First-principles data

| Formula | Space group | Functional | Remark | Result |
|---|---|---|---|---|
| NaMgBN2 | I-4m2 | EV93 | doubtful | hole mass (harmonic mean over directions) 1.543 m_e |
| Cs₂Na₂OI₂ | #139 | MACE-MPA-0 (machine-learned potential) | - | volume 35.7 Å³ per atom |